Within r2SCAN meta-GGA, Ho2Rh3In (R-3m) is found to have a density ρ of 11.07 g cm⁻³, a decomposition energy (negative if stable) of 128 meV per atom and a density of states at the Fermi level of 0.53 per eV per atom. Within HSE06, as a correction to r²SCAN+rVV10, the NdZnSbO(102) surface (P4/nmm) (remark: 4f levels left out) is found to have a HSE06 depth of the valence band maximum below the vacuum level of 3.95 eV and an EA (HSE06, most stable surface) of 3.11 eV.